When Ga substituting for Zn in La13Zn2 in P-1 (1 in 4) is calculated with SG4 (remark: doubtful: it includes the strain energy of another functional's geometry), the substitution energy is -0.62 eV.
When Ge_Si (next to 6 Ti) in Ti5WC4Si2 in P3m1 (1 in 8) is calculated with DFT (PBEsol), the substitution energy is -0.06 eV.
When Sn_Ta (16-fold site) in Co7Nb3Ta3 in R3m (1 in 12) is calculated with DFT (r2SCAN), the substitution energy is 0.36 eV.
We ran DFT (r2SCAN) on Ir_Co (12-fold site) in Al5Co2 in P63/mmc (1 in 8) and found that its substitution energy is -1.37 eV.